r²SCAN run on hexagonal BaCuPt (space group #187), lanthanum substituting for barium, on 1 of 8 sublattice sites finished: substitution energy = -0.67 eV
PBEsol run on Gd5Sb3 (space group P63/mcm), neutral H interstitial, 32-atom cell, Gd-rich finished: formation energy = -0.81 eV
HSE06 run on Ru2PtGa3 (space group P4/mmm) (remark: doubtful: it includes the strain energy of another functional's geometry) finished: formation energy = -0.61 eV per atom
HSE06 run on WC-type MoN, lanthanum substituting for molybdenum, doped with 25% lanthanum finished: density of states within about 0.4 eV of the Fermi level = 0.249 states/eV per atom
TM run on tetragonal Br₃CsCu (space group #139) finished: computed smallest direct gap = 0.235 eV
HSE06 run on Ba4NiSbO8 (space group Cmmm) finished: computed gap between filled and empty levels = 1.592 eV, largest spin moment on one atom = 1.136 μB
r²SCAN+SOC run on monoclinic Co₂Ni₆Pd (space group #12) finished: density of states within about 0.2 eV of the Fermi level = 1.023 states/eV per atom, largest spin moment on one atom = 1.965 μB, largest orbital moment on one atom, in size = 0.079 μB
LDA run on W2Al, (11-20) film, about 13 Å thick ({110} on the underlying cubic axes) finished: work function = 5.11 eV
r²SCAN run on hexagonal GaSb₂Ti₃Zr₃ (space group #189) finished: computed band gap = 0.00 eV
SevenNet-l3i5 (machine-learned potential) run on PtPdCu6 (space group P4/mmm), neutral Pt vacancy, 32-atom cell, from the pure elements finished: formation energy = 1.86 eV
PET-OMat-S (machine-learned potential) run on CuAl2-type NiTa₂ finished: elastic constant C44 = 71.89 GPa, Poisson's ratio (Hill average) = 0.344, longitudinal speed of sound in a polycrystal = 4.476 km/s, transverse speed of sound in a polycrystal = 2.183 km/s, elastic Debye temperature = 292.1 K
r²SCAN+rVV10 run on HInO2 (space group P213), Cd substituting for In, 1 in 8 finished: net spin moment of the cell = 1 μB, largest spin moment on one atom = 0.135 μB
HSE06 run on cubic Ag₇Cr (space group #225), neutral silver-on-chromium antisite, 32 atoms per supercell finished: density of states within about 0.4 eV of the Fermi level = 0.251 states/eV per atom, spin polarisation near the Fermi level = -5.04 %, net spin moment of the cell = 13.8 μB, largest spin moment on one atom = 4.279 μB
MACE-MPA-0 (machine-learned potential) run on orthorhombic CoGeU(010) surface (space group #62), 4.3 Å thick film finished: surface energy = 1.34 J/m²
LDA run on trigonal Ag₃In₇Sn₂ (space group #156) finished: density of states within about 0.4 eV of the Fermi level = 0.388 states/eV per atom
r²SCAN run on tetragonal Au₄Pd₂Sr (space group #139) finished: lattice constant a = 7.029 Å, lattice constant c = 5.433 Å, density = 13.46 g/cm³, mean distance to the nearest neighbour = 2.794 Å, shortest distance between two atoms = 2.716 Å
mBEEF run on rhombohedral InNiO₃ (space group #161), tin substituting for nickel, on 1 of 8 sublattice sites (remark: doubtful: it includes the strain energy of another functional's geometry) finished: substitution energy = -2.60 eV
r²SCAN run on orthorhombic CdGaNO(100) surface (space group #29), 11.6 Å thick film finished: electron affinity = 4.49 eV
r²SCAN run on rhombohedral IrPtTe₆(112̄0) surface (space group #148), 13.1 Å thick film finished: work function = 4.63 eV
r²SCAN+D3(BJ)-ATM run on hexagonal Cu₃Ge₂La (space group #194), gallium substituting for germanium, on 1 of 12 sublattice sites finished: substitution energy = 0.08 eV
LDA run on tetragonal GeTiV(001) surface (space group #139), 13.8 Å thick film finished: work function = 3.79 eV
HSE06 run on hexagonal ordered Zr₂CTe₀.₅Se₀.₅(112̄0) surface (space group #187), 3.5 Å thick film finished: work function = 3.97 eV
MS0 run on trigonal Cl₆InSb (space group #149), neutral oxygen at an interstitial site, 24-atom supercell, referenced to the pure elements (remark: doubtful: it includes the strain energy of another functional's geometry) finished: formation energy = 0.34 eV
WC run on monoclinic ordered AgGaS₀.₅Se₁.₅ (space group #5) finished: hole mass (harmonic mean over directions) = 0.220 m_e